First-principles data

amorphous InGaZnO4 of low density (4.75 g/cm³), O atom (neighbours Zn at 1.94 Å (which has 3 O), Zn at 2.06 Å (3 O), In at 2.20 Å (5 O), In at 2.21 Å (5 O); 2.78 Å from the defect) at an O vacancy (charge +2; the missing O was bonded to 1 In and 3 Zn; nearest metals In at 2.0 Å, Zn at 2.0 Å, Zn at 2.3 Å, Zn at 3.1 Å and Zn at 3.2 Å)
functional: LAK with a full core hole on r2SCAN geometries
remark: such values missed their lab check; a learned potential made the glass
oxygen K-edge absorption threshold shift ΔE relative to the same atom in the absence of the defect: 0.20 eV
ΔE_centroid (O K-edge XAS, relative to the same atom without the defect): 0.07 eV